Simulation summary

Calculations on Ca1 Hf1 O3 in R-3, no. 148 (partner: Pt(111)) with r²SCAN yield a work of adhesion Wad on Pt(111) (r2SCAN) of 0.36 J/m^2, a r2SCAN wetting ratio with Pt(111) of 0.11 and a specific interfacial energy in contact with platinum (111) using the r2SCAN functional of 2.32 J/m^2.